DFT results

Ge₅S₂SeTe₂ (Cm, #8); MACE-MPA-0 (machine-learned potential); volume: 25 Å³ per atom
Pd₃Te₂ (010) surface (Ibam, #72), film thickness 5.5 Å; HSE12 (remark: doubtful: it includes the strain energy of another functional's geometry); surface energy: 0.5 J/m²
MnFe2Ni3 (Amm2), (110) surface, 7.4 Å film; HSE; density of states within about 0.2 eV of the Fermi energy: 0.251 states/eV per atom; spin polarization near the Fermi level: 6.53 %; largest atomic spin magnetic moment: 4.096 μB
Y₂GaTe (R3̄m, #166); r²SCAN+SOC; density of states within about 0.4 eV of the Fermi energy: 0.438 states/eV per atom
NbV3N5 (Cm); PET-MAD-S 1.6 (machine-learned potential); formation energy per atom: -1.2 eV atom⁻¹
Y₃Zn₄Ga₄ (C2/m, #12), V_Zn×, 33-site supercell, all Δμ = 0 relative to the elemental phases; r²SCAN+D3(BJ) (remark: doubtful: it includes the strain energy of another functional's geometry); defect formation energy: 1.4 eV
La₂Zn₂In (100) surface (P4/mbm, #127), film thickness 10.8 Å; AM05 (remark: doubtful: it includes the strain energy of another functional's geometry); surface energy: 1.2 J/m²
In₃GaSe₃S (P1, #1); HSE06+D3; calculated band gap: 1.5 eV
Na3LiO4 (Amm2); MACE-MPA-0 (machine-learned potential); volume: 14 Å³ per atom
ScPd₂In₇ (100) surface (I4/mmm, #139), film thickness 9.0 Å; r²SCAN; average nearest-neighbour interatomic distance: 2.800 Å; height difference between the highest and lowest nuclei in the film: 7.513 Å; shortest interatomic distance: 2.602 Å
Sc₂InN₃ (Pmmm, #47), V_In×, 24 atoms per supercell; DFT-LDA (remark: doubtful: the moment doesn't fit the electron count, so bands are partly filled on this k-mesh); total spin moment per cell: 1.817 μB; largest atomic spin magnetic moment: 0.242 μB
B2 IrAl (Pm3̄m, #221), Mo_Ir, 6.25% Mo substitution; vdW-DF3-opt2; density of states within about 0.4 eV of the Fermi energy: 0.260 states/eV per atom